DFT results

When rhombohedral ordered Cd0.4Zn0.6S0.2Te0.8 [R3m] is calculated with PET-OMAD-S+D3(BJ) (machine-learned potential) (remark: without LO-TO splitting), the highest zone-center phonon is 313 cm⁻¹.
When LiSrP [P-6m2] (+1.2% biaxial strain in the (11-20) plane) is calculated with CHGNet 0.3.0 (machine-learned potential) (remark: without LO-TO splitting), the highest zone-center phonon is 364 cm⁻¹.